First-principles data

According to HSE06-D3(BJ)//r2SCAN+rVV10, the reaction ZnCl* + F* + SiCl4(g) → ZnCl2* + SiFCl3(g) at a top Zn atom (originally bonded to 4 F and 1 O) on fluorinated wurtzite ZnO(10-10), with 11.9 F per nm² (1.34 nm² cell) (remark: not checked against measurements; a state may be metastable; the surface is metastable, as it has a lower form) has a reaction energy of the ligand's uptake of -0.99 eV. At the PBEsol on rescaled r2SCAN geometries level, a freestanding nanowire (growth direction [111], diameter 0.57 nm) of RhAl (rhodium aluminide) in Pm-3m, No. 221 (wire stoichiometry Al5Rh5, 10 atoms in the 1D unit cell, temperature 300 K, axial current flow) (remark: not checked against measurements) shows a ballistic conductance (Fermi level shifted by -0.2 eV) of 1.96 G₀, a ballistic conductance (Fermi level shifted by -0.1 eV) of 1.85 G₀, a ballistic conductance (Fermi level shifted by +0.1 eV) of 2.74 G₀ and a ballistic conductance (Fermi level shifted by +0.2 eV) of 2.79 G₀. At the ωB97X-D3(BJ) level, gaseous Ge(O)H⁺ (singlet, rearranged, cation of: hydridooxogermanium) shows a Hirshfeld charge on the Ge atom of 0.97 e, a Hirshfeld charge on the O atom of -0.24 e and a Hirshfeld charge on the H atom of 0.27 e. At the r2SCAN with HSE06 band edges level, La on Al's site in YAG (Y3Al5O12) in Ia-3d (on the 16a site with 6 O neighbours at a mean 1.92 Å, in the growth that favours it most, with chemical potentials relative to the elements of -7.91 eV for La and -6.85 eV for Al) (remark: not converged with the cell's size; not checked against measurements) shows a formation energy with Fermi level at valence band top (charge +2) of 3.06 eV, a formation energy with Fermi level at valence band top (charge 0) of 3.07 eV and a formation energy with Fermi level in mid gap of 3.07 eV. According to B2GP-PLYP-D3(BJ)//ωB97X-D3(BJ), the gas-phase dissociation IrCp(N2) → Ir(N2) + Cp (remark: not checked against measurements) has a bond dissociation energy at 0 K of 3.63 eV. At the DD-r2SCAN level, Ir on Al's site in alpha-Al2O3 in R-3c (net spin 2 μB at charge +2 and 1 μB at charge +1) shows a mass-weighted displacement ΔQ between the charge states (+2/+1) of 1.06 amu^½ Å and a largest displacement of an atom between the charge states (+2/+1) of 0.12 Å. At the rev-vdW-DF2//r2SCAN+rVV10 level, the reaction Ti(NMe2)4 → Ti(NMe2)3* + NMe2* (Ti(NMe2)4 = tetrakis(dimethylamido)titanium) on non-crystalline HfO2 with 6.7 surface OH groups per square nanometer (supercell area of 1.19 nm²) (remark: r2SCAN+rVV10 missed its lab check on barriers; a lower path may exist; one patch of a glass that a learned potential made) shows a transition-state energy (relative to the separated reactants) of -0.23 eV. According to r2SCAN+rVV10//rev-vdW-DF2, NO(a) → N(a) + O(a) on the (111) face of iridium precovered with oxygen at 9.7 atoms/nm² (A = 1.03 nm²) (remark: not checked against measurements; the layer rearranges into a higher form than its reference, and a lower one may exist; the search may have missed a lower arrangement of the layer) has a reaction energy (each species adsorbed separately) of 0.70 eV. At the transition-state theory on r2SCAN+rVV10 level, the reaction Si-O + HF → Si-F + H-O of one molecule with one Si-O bond in organosilicate glass (SiCOH) with CH2 as a quarter of its bridges (modelled as Si32C16O48H32) (at one 1.63 Å bond picked for a low transition state, with the attacked Si bonded to 3 O and 1 C, and the leaving O to 2 Si at an angle of 138° to the bond) (remark: not checked against measurements; the glass is a bond-switching model; the highest of 2 saddles; no tunnelling or back reaction) shows a log10 of the prefactor in s⁻¹ (including the zero-point term, 25 °C) of 12.8, a log10 of the rate constant in s⁻¹ (once the molecule is beside the bond, 400 °C) of 5.6, a log10 of the rate per bond in s⁻¹ (in equilibrium with the gas at 1 bar, 400 °C) of 2.6, a log10 of the prefactor in s⁻¹ (including the zero-point term, 400 °C) of 12.1, a log10 of the rate constant in s⁻¹ (once the molecule is beside the bond, 900 °C) of 8.1 and a log10 of the rate per bond in s⁻¹ (in equilibrium with the gas at 1 bar, 900 °C) of 3.8. At the rev-vdW-DF2 level, CH3C(CH3)NH adsorbed on Mo(110) shows a shortest bond from adsorbate C to surface Mo of 2.24 Å, a shortest bond from adsorbate H to surface Mo of 2.12 Å, a shortest bond from adsorbate N to surface Mo of 2.17 Å, a longest C-C bond length within the adsorbate of 1.53 Å and a C-N bond length within the adsorbate of 1.48 Å. According to transition-state theory on rev-vdW-DF2//r2SCAN+rVV10, the reaction Zr(NMe2)4 → C8H23N4Zr* + H* (by C-H scission; Zr(NMe2)4 = tetrakis(dimethylamido)zirconium) at a full inhibitor layer of acetylacetone (enol) (bound by Hacac → C5H7O2* + ½ H2; 2.7 per nm²) on bare W(110) (1.48 nm² cell, gas at 10 Pa) (remark: not checked against measurements; an unconfirmed saddle; with estimated vibrations) has a Arrhenius activation energy of the reaction from the adsorbed state (250 °C) of 1.80 eV, a log10 of the rate constant of the reaction from the adsorbed state in s⁻¹ (250 °C) of -9.4 and a log10 of the reaction probability per collision (250 °C) of -23.2. At the HSE06 on r2SCAN geometries level, an O atom (bonded to 2 Ga and 1 Zn at 1.82 to 1.94 Å) (the higher in coupling of 2 such) in amorphous InGaZnO4 with a low mass density of 4.75 g cm⁻³ (quenched sample no. 6, free of defects) (remark: such values missed their lab check; a learned potential made the glass) shows a quadrupole coupling C_Q of ¹⁷O of 6.21 MHz. At the transition-state theory on PBE0-D3(BJ) level, the gas-phase reaction AsH3 + NH3 → AsH2(NH2) + H2 (remark: not checked against measurements; the barrier from the reactants' complex may be much higher) shows a log10 of the rate per molecule in s⁻¹ under 100 Pa of the co-reactant (200 °C) of -22.0, a log10 of the rate per molecule in s⁻¹ under 100 Pa of the co-reactant (300 °C) of -17.6 and a log10 of the rate per molecule in s⁻¹ under 100 Pa of the co-reactant (400 °C) of -14.4. At the DFT (r2SCAN) level, a Zn atom (bonded to 4 O; 3.21 Å from the defect) at interstitial H (charge +1; as a hydroxyl; nearest metals Zn at 2.2 Å, Zn at 2.3 Å, Zn at 2.4 Å, In at 2.8 Å and In at 2.9 Å) in amorphous indium gallium zinc oxide with an atomic ratio of In:Ga:Zn = 5:1:6 (remark: not checked against measurements; a learned potential made the glass; without the cell's charged background, about 0.2 eV higher per unit of positive charge; with the core hole its sign may differ) shows an initial-state Zn 1s binding-energy shift (relative to its element's mean in the defect-free film) of 0.31 eV and an initial-state Zn 1s binding-energy shift (relative to the same atom without the defect) of 0.16 eV. According to DFT (LDA), wurtzite-structure GaN containing 8.33 at.% calcium and 8.33 at.% hafnium relative to total cations ((0001) film, biaxial strain ε = +2%, one quasi-random cation arrangement in a Ga40Ca4Hf4N48 cell) (remark: not checked against measurements) has a longitudinal sound speed along c at open circuit of 6.78 km/s. According to PBEsol ΔSCF on HSE06 geometries, an O atom (bonded to 2 Si at 1.58 to 1.60 Å with an angle of 164°; 5.9 Å into the amorphous SiO2 from the interface) in a stack of a-HfO2/a-SiO2 stack (model 2) (remark: atoms' shifts narrowly missed their lab check; one small model of the interface; includes this model's interface dipole) has a core-level O 1s binding-energy shift (relative to the mean line inside the amorphous HfO2) of 1.88 eV, an initial-state part of the O 1s shift (relative to the mean line inside the amorphous HfO2) of 0.12 eV and a final-state (screening) part of the O 1s shift (relative to the mean line inside the amorphous HfO2) of 1.76 eV. At the transition-state theory on r2SCAN-D4//PBE0-D3(BJ) level, the gas-phase reaction AlMe3 + NH3 → AlMe2(NH2) + CH4 (remark: not checked against measurements; the barrier from the reactants' complex may be much higher) shows a log10 of the rate per molecule in s⁻¹ under 100 Pa of the co-reactant (200 °C) of 2.4, a log10 of the rate per molecule in s⁻¹ under 100 Pa of the co-reactant (300 °C) of 2.5 and a log10 of the rate per molecule in s⁻¹ under 100 Pa of the co-reactant (400 °C) of 2.6. At the r2SCAN ΔSCF level, an O atom (of a hydroxyl; neighbours In at 2.12 Å (which has 5 O), In at 2.23 Å (6 O), In at 2.25 Å (6 O); H at 0.984 Å; 0.98 Å from the defect) at interstitial H (charge -1; as a hydroxyl; nearest metals In at 2.6 Å, In at 2.6 Å, In at 2.6 Å, In at 2.8 Å and In at 3.1 Å) in amorphous oxide of In and Ga in the atomic ratio 3:1 (remark: a learned potential made the glass; it may ionize in a larger cell; metals trap two of the electrons, and in HSE06 such forms are almost never as stable as charge +1; includes a lasting rearrangement of the glass; without the cell's charged background, about 0.2 eV higher per unit of positive charge) shows a core-level O 1s binding-energy shift (relative to its element's mean in the defect-free film) of 1.19 eV. According to r2SCAN+rVV10, polar orthorhombic (Pca21) ZrO2 with Ca on 3.12% of the cation sites and compensating vacancies on 1.56% of the O sites ((001) film at +2% biaxial strain, one quasi-random Zr31CaO63 cell, uniform polarization reversal with the polar and spacer layers swapping roles) (remark: not checked against measurements) has an energy of the reversed state relative to the start, with the dopants left in place of 11.2 meV per formula unit and a spontaneous polarization (half the charge switched along c) of 41.8 μC/cm². According to DFT (r2SCAN), Ca3Au in Pnma (r2SCAN structure, axes c < a < b) has a product ρλ of resistivity and mean free path (constant mean free path, along a) of 25.8 ×10⁻¹⁶ Ω m², a product ρλ of resistivity and mean free path (constant mean free path, along b) of 18.8 ×10⁻¹⁶ Ω m², a product ρλ of resistivity and mean free path (constant mean free path, along c) of 21.8 ×10⁻¹⁶ Ω m² and a product ρλ of resistivity and mean free path (constant mean free path, from the conductivity's mean over directions) of 21.7 ×10⁻¹⁶ Ω m². At the rev-vdW-DF2 level, the reaction CH3N(CH)CH3* → CH3N(CH)CH2* + H* on Ni-terminated δ-Ni2Si(100) (axes b < a < c) (remark: not checked against measurements) shows a reaction energy (each species adsorbed separately) of 0.10 eV. According to binary-encounter-Bethe (BEB) theory on Hartree-Fock orbitals with an ωB97M-V threshold, gaseous RhOBr2 (name: dibromooxorhodium) (remark: not checked against measurements; Hartree-Fock's electronic state may differ from DFT's) has an electron-impact ionization rate coefficient (Maxwellian electrons, kT = 2 eV) of 2.6e-16 m³/s, an electron-impact ionization rate coefficient (Maxwellian electrons, kT = 3 eV) of 2.4e-15 m³/s, an electron-impact ionization rate coefficient (Maxwellian electrons, kT = 5 eV) of 1.7e-14 m³/s and an electron-impact ionization rate coefficient (Maxwellian electrons, kT = 10 eV) of 8.8e-14 m³/s. At the HSE06 on r2SCAN+rVV10 geometries level, Hf0.5Zr0.5O2 (Pca2₁) doped with Ti at 12.5% of the cation sublattice (zero stress, single Hf14Zr14Ti4O64 SQS, lowest-energy unconstrained switching path found, 32 f.u. reversed) (remark: not checked against measurements; may be too low; the saddle is unconfirmed) shows a switching barrier of 19.2 meV per formula unit. According to DFT (r2SCAN), the 12 non-hydroxyl O atoms (those within 4 Å of the defect) at interstitial H (charge +1; as a hydroxyl; nearest metals Zn at 2.2 Å, Zn at 2.6 Å, In at 2.6 Å, In at 2.7 Å and In at 2.8 Å) in amorphous indium gallium zinc oxide with an atomic ratio of In:Ga:Zn = 4:2:3 (remark: not checked against measurements; a learned potential made the glass; without the cell's charged background, about 0.2 eV higher per unit of positive charge) has a mean initial-state O 1s binding-energy shift (relative to the same atoms without the defect) of 0.11 eV. At the ωB97M-V without VV10//ωB97X-D3(BJ) level, gaseous RhS2 (name: rhodium disulfide) (remark: not checked against measurements; a ground state's spin is unsure; a species has a lower, rearranged form) shows a mean static electronic polarizability of 13.2 Å³. At the harmonic transition-state theory on rev-vdW-DF2 level, the reaction Ru(cod)(CO)3* + O* → Ru(CO)3* + cyclo[CH(O)CH2CH2CHCHCH2CH2CH]* on Ru(0001) (cod: 1,5-cyclooctadiene) (remark: this method missed its lab check on barriers; the barrier may be too low, as DFT didn't follow the whole path; a much lower path may exist; only an estimate, as no saddle converged) shows a log10 of the backward rate constant in s⁻¹ (300 °C, per site at unit coverages) of -14.6. At the binary-encounter-Bethe (BEB) theory on Hartree-Fock orbitals with an ωB97M-V threshold level, gaseous SiEt3Cl (name: chlorotriethylsilane) (remark: not checked against measurements) shows an electron-impact ionization rate coefficient (Maxwellian electrons, kT = 2 eV) of 4.1e-16 m³/s, an electron-impact ionization rate coefficient (Maxwellian electrons, kT = 3 eV) of 3.7e-15 m³/s, an electron-impact ionization rate coefficient (Maxwellian electrons, kT = 5 eV) of 2.7e-14 m³/s and an electron-impact ionization rate coefficient (Maxwellian electrons, kT = 10 eV) of 1.5e-13 m³/s. At the DFT (LDA) level, the polar Pca2₁ phase of ZrO2 with 12.5 cat.% Sb and compensating vacancies on 3.12% of O sites (zero external stress, one Zr28Sb4O62 SQS supercell, one domain, index 1 for the long axis and 3 for the polar axis, pointing along P relative to fluorite) (remark: not checked against measurements) shows a piezoelectric constant e31 of -1.24 C/m², a piezoelectric constant e32 of -1.60 C/m², a piezoelectric constant e15 of -0.35 C/m² and a piezoelectric constant e24 of 0.81 C/m². According to HSE06 ΔSCF on r2SCAN geometries, the Ge–vacancy complex (Ge_Si–v_Si) in quartz (silicon dioxide) in P3221, No. 154 (charge 0, atom: Si with 4 O at 1.62 to 1.65 Å, 3.6 Å from the defect) (remark: such values missed their lab check; the frozen core may make Si's shifts 10 to 20% too large) has a core-level Si 2p binding-energy shift (relative to the perfect crystal) of 0.34 eV. At the RPBE level, Pd2B in Pnnm, No. 58 (remark: not checked against measurements) shows a ballistic conductance per area (across the (001) plane) of 0.434 ×10¹⁵ S/m², a ballistic conductance per area (across the (100) plane) of 0.590 ×10¹⁵ S/m², a ballistic conductance per area (across the (010) plane) of 0.858 ×10¹⁵ S/m², a ballistic conductance per area (across the (110) plane) of 0.699 ×10¹⁵ S/m², a ballistic conductance per area (across the (101) plane) of 0.518 ×10¹⁵ S/m² and a ballistic conductance per area (across the (011) plane) of 0.550 ×10¹⁵ S/m². According to r2SCAN on r2SCAN+rVV10 geometries, a vacancy of O at the 180° domain wall on (100) in polar orthorhombic (Pca21) ZrO2 (with the tetragonal pattern reversed and the polar layers in register, charge +2, defect at (0.25, 0.25, 0.25) of the non-polar parent's cell, 4-fold O site, one defect per 51 Å² of wall) (remark: not checked against measurements; the wall slides freely from some places; uncorrected for its images' field, which can attract the wall) has a binding energy to the wall (positive if they attract) of 0.358 eV. At the DFT (r2SCAN) level, an O atom (bonded to 3 In and 1 Zn; 2.99 Å from the defect) at interstitial H (charge -1; as H on metal; nearest metals Zn at 1.7 Å, In at 1.9 Å, Ga at 2.4 Å, Zn at 3.2 Å and In at 3.3 Å) in amorphous indium gallium zinc oxide with an atomic ratio of In:Ga:Zn = 3:1:2 (remark: such values missed their lab check; a learned potential made the glass; usually not the lowest form at this charge) shows a quadrupole coupling C_Q of ¹⁷O of -1.27 MHz and a field-gradient asymmetry η of 0.39.